Calculated properties

Within DFT (r2SCAN), Rh$_3$Ni$_2$Ca (30-31) (P6/mmm) (no spin) is found to have a surface energy γ of 1.91 J m-2.
ScLa$_3$S (P4/nmm) was studied in r2SCAN+rVV10, where its G equals 21 GPa and its elastic modulus (E) equals 55 GPa.
Within DFT (r2SCAN), Bi$_4$AuMn (P2$_1$/c) is found to have a density of 10.82 g/cc, a ΔE vs. competing phases of 168 meV/atom, a cohesive energy of 2.58 eV/atom and a density of states at the Fermi level of 0.41 per eV per atom.
SiC (P4$_2$/mnm) was studied in hybrid DFT (HSE06), where its computed band gap equals 2.96 eV. Experimentally, SiC (hexagonal, P63mc) has a band gap of 3.26 eV.
Within r2SCAN+rVV10, PtLaN (I4/mmm) is found to have a bulk elastic modulus of 124 GPa.
Zn$_2$TeSe (R3m) was studied in r2SCAN+rVV10, where its volume per atom equals 25.2 Å³/atom.
Mo$_3$ZnF$_{20}$ (P-1) was studied in r2SCAN+U+rVV10, where its volume per atom equals 13.2 Å³/atom.
Ti$_4$Mn$_3$LaO$_{12}$ (Im-3) was studied in DFT (r2SCAN) (remark: the magnetic order is undecided), where its net magnetization equals 0.03 μB/atom.
Within DFT (r2SCAN), AlF2 (Imma) (face: (0 1 0)) (remark: with most of the surface rearranged) is found to have a Wulff-averaged surface energy of 0.87 J m-2, a fractional area of the dominant set of symmetry-equivalent faces on the Wulff polyhedron of 25 %, a flatness of the equilibrium crystal shape of 1.06, an elongation of the equilibrium crystal habit of 1.07, an equilibrium crystal shape (ECS) sphericity Ψ of 0.95 and a nanoparticle formation energy (size 5 nm) of -3.157 eV/atom.
Zr$_5$In$_2$Te$_8$ (C2/m) was studied in r2SCAN+rVV10, where its bulk elastic modulus equals 47 GPa.
Within r2SCAN+rVV10, Mg$_3$SiTe (P6$_3$mc) is found to have a volume per atom of 25.7 Å³/atom.
Within DFT (r2SCAN), VNbLa$_2$O$_6$ (P2$_1$/c) is found to have a G of 65 GPa and an elastic modulus (E) of 173 GPa.
Within DFT (r2SCAN), CaBaSi (Pnma) is found to have an electronic part of the relative permittivity at the r²SCAN level of 14.04.
DyAl₃C₃ (R3m) was studied in r2SCAN+rVV10, where its volume per atom equals 12.5 Å³/atom.
Within DFT (r2SCAN), pyrochlore Tm$_2$Ge$_2$O$_7$ (110) is found to have a surface energy γ of 2.46 J m-2.
Al$_2$SrLi$_2$O$_2$N$_2$ (P4$_2$/m) was studied in hybrid DFT (HSE06), where its computed direct band gap equals 5.01 eV.
Within r2SCAN+U, the (001) surface of beta′-MoO3 (P21/c) is found to have an ionisation energy of 8.00 eV. In the lab, MoO3 (Pnma) shows an ionisation energy of 9.5 eV.
NaSiBO4 (Cc) was studied in hybrid DFT (HSE06), where its computed band gap equals 7.56 eV.
In$_5$LiSe$_8$ (F-43m) was studied in r2SCAN+rVV10, where its G equals 17 GPa and its elastic modulus (E) equals 47 GPa.
Within r2SCAN+rVV10, Sn$_4$Nb$_9$C$_6$ (R-3m) is found to have a density of 8.26 g/cc, a ΔE vs. competing phases of 45 meV/atom, a cohesive energy of 6.89 eV/atom and a density of states at the Fermi level of 0.48 per eV per atom.
HfGa$_2$Se$_4$ (0001) (P3m1) was studied in DFT (r2SCAN), where its surface energy γ equals 0.03 J m-2.
CuYSb (P6$_3$/mmc) was studied in DFT (r2SCAN), where its net magnetization equals 0.00 μB/atom.
RbSeS (P-1) was studied in r2SCAN+rVV10, where its volume per atom equals 31.9 Å³/atom.
Within r2SCAN+rVV10, CaSrTeSe (10-17) (R3m) is found to have a surface energy γ of 0.71 J m-2.